First-principles data

With r2SCAN meta-GGA, we obtain for the (01-18) surface of ScHfNb2C4 (R-3m) a work function Φ of 3.74 eV.

With HSE06 hybrid DFT, we obtain for monoclinic ScO2 (C2/m, #12) a calculated band gap of 5.35 eV.

With r2SCAN meta-GGA, we obtain for the (001) face of orthorhombic NiZrGe2 (Pbam, #55) (NSP calculation) a surface energy of 1.45 J/m2.

Calculations on triclinic WCuO4 with r2SCAN meta-GGA yield a modulus of rigidity (G) of 57 GPa and a Young's modulus of 148 GPa.

With r2SCAN meta-GGA, we obtain for the (100) face of cubic MgO (Pm-3m, #221) a work function Φ of 1.95 eV. Measurements on MgO (Fm-3m) find a work function of 4.4 eV.

Calculations on tetragonal Zn7CuBa8As8F8 (I-4m2, #119) with r²SCANh yield a theoretical density of 5.78 g/cm³ and a formation energy ΔE_cp relative to the most competing phases of 11 meV/atom.

Calculations on orthorhombic GaZn2O2N (Cmc21, #36) with r²SCAN+rVV10 yield a modulus of rigidity (G) of 61 GPa and a Young's modulus of 164 GPa.

With HSE06+D3, we obtain for Zn4TeS3 (P-43m) a mean atomic volume of 21.1 Å³/atom.

With r²SCAN+U+rVV10, we obtain for NiGeTeO6 (P42nm) a mean atomic volume of 10.2 Å³/atom.

Calculations on Y3In5O12 (Ia-3d) with r2SCAN meta-GGA yield a mean atomic volume of 13.7 Å³/atom.

With the study of adsorption in BEEF-vdW (on RPBE's structures), we obtain for the (20-1) face of monoclinic Ir3Ru2 (C2/c, #15) a standard deviation of the hydrogen adsorption energy over the BEEF-vdW ensemble of 0.10 eV, a standard deviation of the sulfur adsorption energy over the BEEF-vdW ensemble of 0.22 eV and a BEEF-vdW ensemble uncertainty in the adsorption energy difference between H and S of 0.18 eV.

Calculations on orthorhombic ZnCuMg (Imma, #74) with r2SCAN meta-GGA yield a modulus of rigidity (G) of 60 GPa and a Young's modulus of 148 GPa.